{"formula": "YAl3O6(001) surface", "sg": "C2/c", "case": "thickness t = 10.2 Å", "xc": "PBEsol", "E_vac − E_CBM [eV]": 2.56}
{"formula": "KNaLaNbO5(100) surface", "sg": "P4/nmm", "case": "thickness t = 11.5 Å", "xc": "HSE06", "E_vac − E_CBM [eV]": 0.95}
{"formula": "In4GaP3As2(100) surface", "sg": "Imm2", "case": "thickness t = 6.2 Å", "xc": "PBEsol", "E_vac − E_CBM [eV]": 4.67}
{"formula": "ThCuPO(100) surface", "sg": "P4/nmm", "case": "thickness t = 3.9 Å", "xc": "HSEsol", "E_vac − E_CBM [eV]": 3.69}
{"formula": "CaAg2TeSe4(110) surface", "sg": "Imma", "case": "thickness t = 11.3 Å", "xc": "HSE06", "E_vac − E_CBM [eV]": 4.86}
{"formula": "LaCu2InO4(11-20) surface", "sg": "P-3m1", "case": "thickness t = 9.0 Å", "xc": "BLYP+D3", "E_vac − E_CBM [eV]": 3.21}
{"formula": "KBiSeTe(11-20) surface", "sg": "R3m", "case": "thickness t = 8.7 Å", "xc": "r2SCAN+D4", "E_vac − E_CBM [eV]": 2.86}
{"formula": "InGeS3", "case": "sheet", "xc": "LDA", "E_vac − E_CBM [eV]": 4.88}